Computed values

strontium tin fluoride (SrSnF6) in P312, shear strain of +1.8% between the [11-20] and [1-100] directions | DFT (r2SCAN) (remark: without LO-TO splitting) | highest zone-center phonon frequency: 589 cm⁻¹